| Compound | Functional | Remark | Static dielectric constant ε0 |
|---|---|---|---|
| amorphous Ti88Bi12 oxide | DFT-r2SCAN | a learned potential made the glass | 31.2 |
| B62N38 glass (2.147 g/cc) | DFT-r2SCAN | a learned potential made the glass | 8.28 |
| amorphous Si26Se50S24 | DFT-r2SCAN | a learned potential made the glass | 5.65 |
| Si0.5B0.28La0.17Y0.05O0.875N0.583 glass | DFT-r2SCAN | a learned potential made the glass | 9.44 |
| Hf0.65Al0.35O0.73N0.73 glass | DFT-r2SCAN | a learned potential made the glass | 19.2 |
| 69ZnO-19WO3-12GeO2 glass (mol%) | DFT-r2SCAN | a learned potential made the glass | 12.0 |
| 66.7SiO2-14.7B2O3-14P2O5-4.7Al2O3 glass (mol%) | DFT-r2SCAN | a learned potential made the glass | 4.13 |
| 90.7SiO2-9.3Al2O3 glass (mol%) | DFT-r2SCAN | a learned potential made the glass | 4.25 |
| Ge25Sb11Si5Se59 glass | DFT-r2SCAN | a learned potential made the glass | 16.2 |
| 56Ta2O5-30Nb2O5-14Bi2O3 glass (mol%) | DFT-r2SCAN | a learned potential made the glass | 20.1 |
| amorphous La50Zr26Ba24 oxide | DFT-r2SCAN | a learned potential made the glass | 21.2 |
| Si0.57Al0.27Y0.16O0.987N0.532 glass | DFT-r2SCAN | a learned potential made the glass | 9.51 |